We ran r2SCAN on BaBO3 (P1) and found that its mean electron mass is 0.87 m_e.

When ordered CaS0.8Se0.2 (I4/mmm) is calculated with r2SCAN (remark: doubtful), the mean electron mass is 0.42 m_e.

When In2S2Se (Cc) is calculated with HISS+SOC, the mean electron mass is 0.23 m_e.

We ran PBEsol on AgRbH3 (I4/mmm) and found that its mean electron mass is 0.37 m_e.

When Bi2Ca3Ba2O2 (P-4m2) is calculated with HISS+SOC, the mean electron mass is 0.18 m_e.

When Ba3Ca3BiSb2H3 (R32) is calculated with r2SCAN, the mean electron mass is 0.31 m_e.

We ran PBEsol on Zn2HgSSe2 (Imm2) and found that its mean electron mass is 0.05 m_e.

We ran SG4 on SnPdLuLi (F-43m) and found that its mean electron mass is 0.52 m_e.

When Al7P6As (R3m) is calculated with r2SCAN, the mean electron mass is 0.32 m_e.

We ran WC on K2BaMoWO8 (R3m) (remark: doubtful) and found that its mean electron mass is 4.29 m_e.

We ran AM05 on GaPt2Zr2Sb (I-42d) (remark: doubtful) and found that its mean electron mass is 0.95 m_e.

We ran PBEsol+U on BiFeB2O6 (R-3) (remark: not the ground state; doubtful) and found that its mean electron mass is 2.06 m_e.